CaAuP (P63/mmc), Sb substituting for P, 1 in 8 by DFT (r2SCAN) => cell parameter a 4.313 Å, lattice parameter c 8.002 Å, mean dopant–neighbour distance over the 3 closest atoms 2.661 Å, relative change in volume per atom 3.059 %
Mg2Cd2S3Te (R3m) by MACE-MPA-0 (machine-learned potential) => cell volume per atom 27.5 A^3/atom